Calculated properties

According to hybrid DFT (HSE06), rhombohedral Mn2V3GaS8 (space group R-3m) (remark: not the ground state) has a total magnetic moment per atom of 1.14 μB per atom.
According to WC, orthorhombic Ca2PtO4 (space group Cmmm) has an atomic volume of 14.3 Å3/atom.
At the optB88-vdW level, cubic HfPdRuGa (space group F-43m) (in the HfPdNiGa lattice) shows a DOS within ~0.2 eV of E_F of 0.636 states/eV per atom and an average Fermi velocity of 4.177 10⁵ m/s.
According to BEEF-vdW, monoclinic Cu3Pd3In2SnSb (space group Pm) (+1% biaxial strain parallel to (001)) has a DOS within ~0.2 eV of E_F of 0.292 states/eV per atom.
According to r²SCAN+SOC, tetragonal AgSO4 (space group I-4) (remark: doubtful: a missing or small moment may come from starting with too little spin, or none) has a DOS within ~0.2 eV of E_F of 0.613 states/eV per atom.
According to N12-SX, tetragonal SrMg6Al2 (space group P4/mmm) has a theoretical electronic band gap of 0.00 eV.
According to DFT-LDA, Mn2PdNiSb2 (space group R3m) (+2% biaxial strain in the (0001) plane, other dimensions held) has a total magnetic moment per atom of 1.34 μB per atom.
According to BEEF-vdW, tetragonal Mn7CuN2 (space group P4/mmm) (remark: doubtful) has a DOS within ~0.2 eV of E_F of 0.848 states/eV per atom, a spin polarisation of the electronic states near the Fermi level of -36.56 % and a highest spin moment of any atom of 2.955 μ_B.